We ran rev-vdW-DF2//r2SCAN+rVV10 on HfCl4 adsorbed on a full inhibitor layer of methanesulfonic acid (bound by MeSO3H + OH* → CH3SO3* + H2O; 3.4 per nm²) on amorphous SiO2 with 4.1 OH per nm² (1.45 nm² cell) (remark: not checked against measurements; one patch of a glass that a learned potential made; the slab has a lower form) and found that its adsorption energy of the intact molecule, negative when bound is -0.99 eV.
We ran r2SCAN on an O atom (neighbours Ga at 1.85 Å (which has 4 O), Zn at 1.96 Å (4 O), In at 2.18 Å (5 O), Ga at 2.34 Å (4 O); 2.41 Å from the defect) at an O vacancy holding one H (charge +1; as H on metal; the missing O was bonded to 1 In, 1 Ga and 2 Zn; nearest metals Ga at 1.9 Å, Zn at 2.0 Å, In at 2.3 Å, Zn at 2.6 Å and Ga at 3.5 Å) in amorphous InGaZnO4 of low density (5.53 g/cm³) (remark: such values missed their lab check; a learned potential made the glass) and found that its ¹⁷O QCC (C_Q) is -3.35 MHz and its ηQ is 0.40.
When a vacuum-separated HfO₂ (110) slab containing 6 cation planes and constructed from the tetragonal structure (space group P42/nmc) (indexing cell 3.6 Å × 3.6 Å × 5.2 Å, HF uptake of 2 per 26 Å² per side) is calculated with PBEsol on r2SCAN+rVV10 geometries (remark: not checked against measurements; it may have no barrier to the lower form; the bare film was held to its symmetry; only metastable), the E_ads per HF on the clean slab (negative if exothermic) is -2.373 eV.